With HISS, we obtain for Si on C's site near the interface of nitrided SiO2 on the polar faces of 4H-SiC (3.1 Å into the 4H-SiC from interface 2, the C face, (000-1), of 4H-SiC against nitrided SiO2, at a site bonded to 4 Si) (remark: one site in one model; a metastable level in HSE06; not converged with the cell's size; a broken-symmetry spin state; the same calculation in HSE06 missed its lab check) a thermodynamic charge-state transition energy (+2/+1) measured from the valence band top of 4H-SiC of 0.30 eV.